The reaction O-H* + Si2Cl6 → O-Si(SiCl3)Cl2* + HCl (first ligand exchange; SiCl3 = trichlorosilyl) on dried amorphous SiO2, with strained, exposed Si and 1.4 free OH per nm² (calculated in a cell of 1.45 square nanometers) was studied in transition-state theory on HSE06-D3(BJ)//r2SCAN+rVV10 with a ωB97M-V cluster correction (remark: r2SCAN+rVV10 missed its lab check on barriers; may bind too strongly, as part of the slab is held; one patch of a glass that a learned potential made), where its log_10 k(100 °C) for barrier crossing by the adsorbed reactant (k in s⁻¹) equals -1.3, its log_10 k(200 °C) for barrier crossing by the adsorbed reactant (k in s⁻¹) equals 1.3, its log_10 k(300 °C) for barrier crossing by the adsorbed reactant (k in s⁻¹) equals 3.0 and its log_10 k(400 °C) for barrier crossing by the adsorbed reactant (k in s⁻¹) equals 4.2. Within r2SCAN+rVV10, the etch step *Ga + *NH2 + HF(g) + H2O(g) → *Ga-F + H2O(g) + NH3(g) (HF turning NH2 into NH3, with H2O as the proton's relay) on GaN(10-10) passivated with a single NH2 on every outermost Ga and a single H on every outermost N (computational cell spanning 0.99 nm² in the surface plane) is found to have a bond length d_Ga–F in the product for the bond formed in the reaction of 1.82 Å. Within rev-vdW-DF2, a 6-atom Au cluster on monolayer 1T-PtSe2 (lowest form found, unreacted with the surface) (remark: the same calculation in r2SCAN+rVV10 missed its lab check; the flat form isn't level) is found to have an island binding energy per atom with respect to well-separated adatoms (> 0 if bound) of 0.89 eV, a ΔE for detaching one adatom to infinite separation on the surface of 1.39 eV, an energy per atom relative to the bulk metal of 1.01 eV, a cluster binding energy per atom with respect to atoms in vacuum (> 0 if bound) of 2.36 eV, an energy cost of dividing into two surface-bound clusters with 4 and 2 atoms of 1.73 eV and an energy cost of dividing into two surface-bound clusters with 3 and 3 atoms of 1.67 eV. extra O atom at an interstitial site near the amorphous HfO2/amorphous Al2O3 interface (3.1 Å inside amorphous HfO2 from interface 1, 2×Hf + 1×O bonding in charge state +2, 3×Hf in charge state -2, Fermi level at VBM(a-HfO2), μ referenced to gas-phase O2) was studied in HSE (remark: one site in one model; not converged with the cell's size; not checked against measurements), where its ΔEf, charge state +2 equals -0.79 eV. An ordered monolayer of the alcohol C12H26O (R-OH → RO* + H*, R = dodecyl, H* on a surface anion) on bare rutile TiO2(110) was studied in r2SCAN+rVV10 on rev-vdW-DF2 geometries (remark: this kind of calculation missed its lab check; sensitive to the slab's thickness; at one density or more, not every molecule is bonded to the surface; at one density or more, protons moved, so the layer isn't quite the equation's product), where its optimal packing density among 2.61, 3.49 and 5.23 (lowest energy per molecule) equals 3.49 molecules/nm². Within r2SCAN ΔSCF on r2SCAN+rVV10 geometries, a surface Ru atom (bonded to 9 Ru, and to O of the adsorbate; 0.1 Å above the adsorbate-free surface's top heavy atom; one of 3 alike) beside intact adsorbed Ti(OiPr)4 on adsorbate-free Ru(0001) (adsorbate coverage of 0.63 per nm²) (remark: its lab check passed, but had no case like this) is found to have an EB(Ru 3d5/2) (EF = 0, calibrated to one experimental line) of 279.82 eV, a Ru 3d5/2 BE shift from the substrate signal of -0.18 eV, an initial-state contribution to the Ru 3d5/2 core-level shift relative to the substrate peak of -0.13 eV and a screening component of the substrate-referenced ruthenium 3d5/2 binding-energy shift of -0.05 eV. Within r2SCAN + transition-state theory, a V_O filled by one H in amorphous Sn-Zn-O, Sn:Zn = 2:1 (mean across sites) (remark: a learned potential made the glass; not checked against measurements; in r2SCAN it would probably ionise first at some sites) is found to have an order of magnitude (log10) of the per-second rate of the lowest-barrier hop from H on metal to hydroxyl at 100 °C, charge +1 of 0.0, an order of magnitude (log10) of the per-second rate of the lowest-barrier hop from H on metal to hydroxyl at 250 °C, charge +1 of 3.8 and an order of magnitude (log10) of the per-second rate of the lowest-barrier hop from H on metal to hydroxyl at 400 °C, charge +1 of 6.0. Within ωB97M-V/SMD//B3LYP-D4, the initial intermediate of the aqueous cleavage of the Si-O bond in SiF3-OSi(OH)3, a cluster model for SiO2, by H2O2 with its O-O bond intact (3 further explicit waters, etchant at 1 mol/L, associative path; at this point: adduct) is found to have a Wiberg bond index of the Si–O bond to the leaving group of 0.68, an IAO atomic charge at the Si centre of 2.02 e and a leaving O atom charge (IAO) of -1.02 e. the reaction Sc(Me-amd)Cp2* → Sc(CH3NC(CH3)NCH2)Cp2* + H* on Al/Sc-terminated Al3Sc(111) precovered with 15.3 Al per nm² (2.03 nm² cell, Me-amd: N,N'-dimethylacetamidinate) was studied in rev-vdW-DF2 (remark: this method missed its lab check on clean surfaces' barriers; the surface itself rearranges; the layer rearranges into a higher form than its reference, and a lower one may exist; only an estimate, as no saddle converged), where its ETS − EIS, with the adsorbed reactant as initial state equals 1.51 eV and its ETS relative to the gas-phase reactant equals 0.54 eV. Within r2SCAN with semicore states, a Ga atom (bonded to 4 O at 1.82 to 1.99 Å) in non-crystalline Ga-Zn oxide of metal composition Ga:Zn = 2:1 (pristine structure from quench run 4) (remark: such values missed their lab check; a learned potential made the glass) is found to have a ⁷¹Ga quadrupolar coupling constant C_Q of 27.8 MHz. Within PBEsol on r2SCAN geometries, an added Y atom in a-Ru80P20 (starting positions at the largest voids, after relaxation, mean over sites) (remark: the same calculation in r2SCAN missed its lab check; a learned potential made the glass; some hops end in hardly any well; single hops understate the barrier to diffusion) is found to have a migration barrier of the lowest-energy single hop, relative to its starting site of 2.00 eV. A surface Zr atom (bonded to 6 O, and to F of the adsorbate; 0.8 Å below the adsorbate-free surface's top heavy atom) beside intact adsorbed HF on bare (-111) surface of monoclinic ZrO2 (adsorbate coverage of 0.75 per nm²) was studied in PBEsol ΔSCF on r2SCAN+rVV10 geometries (remark: its lab check passed, but had no case like this; at best metastable, as a reacted form is lower; less sure for a transition metal in a compound), where its Zr 3d5/2 BE shift from the substrate signal equals 0.08 eV.